| formula | space group | case | theory | DOS within ~0.2 eV of E_F [states/eV per atom] | spin polarization near the Fermi level [%] | highest spin moment of any atom [Bohr magnetons] | experiment |
|---|---|---|---|---|---|---|---|
| LaFeO3 | R-3c | at 8 GPa | SCAN | 0.356 | -45.87 | 3.271 | LaFeO3 (orthorhombic perovskite, Pnma) at ambient pressure: ordered moment = 4.4 μB (for Fe, neutron diffraction) |